{"compound": "the reaction Cu(hfac)(cod)* → Cu(CF3C(O)CC(CF3)O)(cod)* + H* on Al-terminated θ-CuAl2(001) precovered with 1.6 hfac per nm²", "system": "1.83 nm² cell, cod: 1,5-cyclooctadiene, hfac: hexafluoroacetylacetonate", "method": "optB88-vdW//rev-vdW-DF2", "remark": "the same calculation in rev-vdW-DF2 missed its lab check on clean surfaces' barriers; the surface itself rearranges; the layer rearranges into a higher form than its reference, and a lower one may exist; an adsorbed state may be short-lived; it may split as it lands", "activation barrier from the adsorbed reactant [eV]": 2.25}
{"compound": "GeSe in the amorphous state", "system": "reaction Ge-Se + H2O → Ge-OH + H-Se of one molecule with one Ge-Se bond, arithmetic mean across 2 typical bonds", "method": "rev-vdW-DF2 on r2SCAN+rVV10 geometries", "remark": "barely checked against measurements; a learned potential made the glass; probably about 0.2 eV too low, to judge by coupled cluster on molecules; many such bonds gave no path; at some sites it includes the molecule's move from another atom, where it may react more easily", "activation barrier (from the molecule's lowest state beside the bond) [eV]": 1.26}
{"compound": "corundum (alumina)", "system": "technetium on the aluminum site (Tc_Al), charge +2, spin 1, about C1 symmetry, nucleus: O with 3 Al at 1.88 to 2.04 Å and 1 Tc at 1.93 Å, 1.93 Å from the atom with the most spin", "method": "HSE06 hybrid DFT", "net p spin on the atom (in its PAW sphere) [electrons]": 0.083}
{"compound": "reaction SiH3CH3* → CH3* + SiH3* on Ni-terminated δ-Ni2Si(100) (axes b < a < c) precovered with 13.4 Si per nm²", "system": "1.05 nm² surface supercell", "method": "RPBE//rev-vdW-DF2", "remark": "the surface itself rearranges", "reverse activation barrier from the separately adsorbed products [eV]": 3.03, "energy of the transition state relative to the gas-phase reactant [eV]": 1.89}
{"compound": "a-BN (sp²)", "system": "reaction B-N + H2S → B-SH + H-N of one molecule with one B-N bond, single site chosen for a low-energy TS and product: bond length 1.48 Å, B under attack bound to 3 N, departing N bound to 3 B with angles of 102° and 143° to that bond", "method": "r2SCAN+rVV10", "remark": "the glass is a bond-switching model; the highest of 2 saddles", "zero-point correction to the transition-state energy (relative to the free gas and the empty glass) [eV]": 0.07}
{"compound": "TiB2", "space_group": "P6/mmm", "system": "Ga on B's site", "method": "PBEsol on r2SCAN geometries", "remark": "not checked against measurements; may not be converged with the cell's size", "solution energy (against bulk Ga and bulk B) [eV]": 4.11}
{"compound": "Al(CH3)2 adsorbed on Al-terminated RuAl(100) precovered with 2.5 (EtCp) per nm²", "system": "1.61 nm² cell", "method": "rev-vdW-DF2", "remark": "this method missed its lab check on clean surfaces; the layer rearranges into a higher form than its reference, and a lower one may exist; an adsorbed state may be short-lived; the search may have missed a lower arrangement of the layer", "formation energy (against Al(s), CH4(g) and H2(g)) [eV]": 1.39}
{"compound": "amorphous Ga-Zn mixed oxide with a molar Ga-to-Zn ratio of 1:1", "system": "O atom (bonded to 1 Ga and 3 Zn; 3.33 Å from the defect) at interstitial H (charge +1; as a hydroxyl; nearest metals Zn at 2.4 Å, Zn at 2.5 Å, Zn at 2.5 Å, Ga at 3.0 Å and Zn at 3.0 Å)", "method": "LAK on r2SCAN geometries", "remark": "such values missed their lab check; a learned potential made the glass", "quadrupole coupling C_Q of ¹⁷O [MHz]": 3.15}
{"compound": "Nb on Zr's site in amorphous Cu50Zr50", "system": "mean over sites", "method": "r2SCAN meta-GGA", "remark": "a learned potential made the glass", "Bader charge of Nb [e]": 0.12, "Bader volume of Nb [Å³]": 20.0, "magnetic moment of Nb [μB]": 0.5, "distance from Nb to its nearest atom [Å]": 2.74}
{"compound": "surface-bound CH₃CCHC(CH₂)O on aluminum-terminated Ni₂Al₃(101̄1)", "method": "rev-vdW-DF2", "remark": "this method missed its lab check", "formation energy (against CH4(g), H2O(g) and H2(g)) [eV]": 3.26}
{"compound": "tungsten on the hafnium site near the a-HfO₂/1L-WSe₂ interface", "system": "at a depth of 2.7 Å in amorphous HfO₂ from interface 1, 7-fold coordinated by O", "method": "r2SCAN+rVV10", "remark": "one site in one model; includes a wider rearrangement of the stack; not converged with the cell's size; the same calculation in HSE06 missed its lab check", "effective correlation energy U (charge 0) [eV]": 0.62}
{"compound": "rhombohedral LaAlO3", "space_group": "R-3c", "system": "Cu on Al's site, net spin 1 μB at charge +1 and 2 μB at charge 0", "method": "r2SCAN meta-GGA", "remark": "such energies were too low in their lab check", "vertical emission energy if radiative (electron capture at charge +1) [eV]": 3.63, "vertical photoionization energy (hole release from charge +1) [eV]": 0.76}
{"compound": "surface reaction HCOOH_ads → HCOO_ads + H_ads on Ru(101̄5) with 8.9 × 10¹⁴ cm⁻² of preadsorbed CO", "system": "1.35 nm² surface supercell", "method": "harmonic transition-state theory on optB88-vdW//rev-vdW-DF2", "remark": "the same calculation in rev-vdW-DF2 missed its lab check on clean surfaces' barriers; the layer rearranges into a higher form than its reference, and a lower one may exist; the search may have missed a lower arrangement of the layer", "log10 of the forward rate constant in s⁻¹ (200 °C)": 9.2, "log10 of the forward rate constant in s⁻¹ (300 °C)": 9.8, "log10 of the forward rate constant in s⁻¹ (400 °C)": 10.2}
{"compound": "Cu (fcc) sigma-3 (112)[11̄0] symmetric tilt grain boundary containing Cr", "system": "Cu-site substitution at the loosest site, GB area per solute 0.63 nm²", "method": "r2SCAN meta-GGA", "remark": "this method missed its lab check", "segregation energy from a substitutional site in bulk Cu (negative if bound) [eV]": -0.17}
{"compound": "Ge dangling bond back-bonded to three Ge atoms near the Al₂O₃/Ge(001) interface", "system": "0.6 Å into the Ge from interface 2, the lower (001) face of Ge against Al2O3, total charge -1, reaction: Ge-H + H in a bond of the channel → bare Ge + H2", "method": "HSE06 hybrid DFT", "remark": "one path at one site in one model; the bonds that change differ from those named; the products have a lower arrangement; not checked against measurements", "reverse barrier [eV]": 1.18, "reaction energy (final less initial state) [eV]": -0.53}
{"compound": "amorphous In-Ga mixed oxide with a molar In-to-Ga ratio of 1:2", "system": "O atom (neighbours Ga at 1.85 Å (which has 4 O), Ga at 1.88 Å (4 O), Ga at 1.97 Å (5 O); 2.89 Å from the defect) at interstitial H (charge -1; as H on metal; nearest metals Ga at 1.7 Å, In at 1.9 Å, Ga at 3.0 Å, Ga at 3.3 Å and In at 3.3 Å)", "method": "HSE06 on r2SCAN geometries", "remark": "such values missed their lab check; a learned potential made the glass; usually not the lowest form at this charge", "quadrupole coupling C_Q of ¹⁷O [MHz]": 5.77, "field-gradient asymmetry η": 0.59}